DFT results

| compound | symmetry | system | theory | remark | result |
|---|---|---|---|---|---|
| β-N4Si3 | - | Al on the Si site (Al_Si), total magnetization (μB): 1 for q = 0, 0 for q = -1 | DD-r²SCAN | - | mass-weighted displacement ΔQ between the charge states (0/-1) 1.16 amu^½ Å; largest displacement of an atom between the charge states (0/-1) 0.10 Å |
| monoclinic HfO2 | - | Na on the Hf site (Na_Hf), total spin moment of 1 μB in the 0 charge state and 0 μB in the -1 charge state, with a metastable structure in the -1 charge state | HSE | - | mass-weighted displacement ΔQ between the charge states (0/-1) 5.06 amu^½ Å; largest displacement of an atom between the charge states (0/-1) 0.70 Å |
| wurtzite GaN | P63mc | As on N's site next to interstitial H, net spin 1 μB at charge 0 and 0 μB at charge -1, in a metastable form at charge 0 | r²SCAN | one charge is never the lowest (negative U) | mass-weighted displacement ΔQ between the charge states (0/-1) 1.55 amu^½ Å; largest displacement of an atom between the charge states (0/-1) 0.12 Å |
| 4H-CSi | - | Au on the Si site (Au_Si), Si_h site, net magnetic moment 3 μB when the charge is 0 and 2 μB when it is -1 | DD-r²SCAN | - | mass-weighted displacement ΔQ between the charge states (0/-1) 1.07 amu^½ Å; largest displacement of an atom between the charge states (0/-1) 0.06 Å |
| diamond cubic Si | Fd-3m | Ta interstitial (Ta_i), total magnetization (μB): 1 for q = 0, 0 for q = -1 | r²SCAN | - | mass-weighted displacement ΔQ between the charge states (0/-1) 0.93 amu^½ Å; largest displacement of an atom between the charge states (0/-1) 0.06 Å |
| α-quartz O2Si | P3_221 | Ga–H defect pair (Ga_Si–H_i), total magnetization (μB): 1 for q = +1, 0 for q = 0 | r²SCAN | one charge would lose its carrier to a band; depends on the cell's size | mass-weighted displacement ΔQ between the charge states (+1/0) 1.09 amu^½ Å; largest displacement of an atom between the charge states (+1/0) 0.07 Å |